Calculated properties

* Fe$_4$CoZnO$_8$ (No. 160), element: Li: r2SCAN+U average binding energy of interstitial Li 1.83 eV, average Li intercalation voltage 1.83 V, volume expansion upon Li insertion 3.0 %, energy above competing phases after full Li insertion 62 meV/atom